First-principles data

rev-vdW-DF2 gives IrCl on CO-precovered Ir(111) (7.8 CO/nm²) (slab cell with a surface area of 1.03 nm²) (remark: the layer rearranges into a higher form than its reference, and a lower one may exist) a minimum Ir-Ir bond length between adsorbate and surface of 2.46 Å and an intramolecular Ir–Cl bond length of the adsorbed species of 2.19 Å.